| Compound | Case | Theory | Remark | Log10 of the rate constant of the reaction from the adsorbed state in s⁻¹ (250 °C) |
|---|---|---|---|---|
| amorphous HfO2 with 6.7 OH per nm² | reaction Hf(MeCp)2Me(OMe) → Hf(MeCp)2(OMe)* + Me* (Hf(MeCp)2Me(OMe) = methoxo(methyl)bis(methylcyclopentadienyl)hafnium), 1.19 nm² cell, gas at 10 Pa | transition-state theory on ωB97M-V//r2SCAN+rVV10 | r2SCAN+rVV10 missed its lab check on sticking probabilities; a lower path may exist; one patch of a glass that a learned potential made; other bonds change too; with estimated vibrations | -5.3 |